Calculated properties

DFT-r2SCAN run on Mg₈Hg₃PtS₁₂ [P1, No. 1], spin-unpolarized finished: formation enthalpy = -1.10 eV atom⁻¹